Calculated properties

We ran PET-OMAD-S (machine-learned potential) on RuGe (R-3m, #166) and found that its formation energy from the elements is 0.1 eV atom⁻¹.

We ran PBEsol on In3B2P3As2 (Imm2, #44) and found that its formation energy from the elements is 0.1 eV atom⁻¹.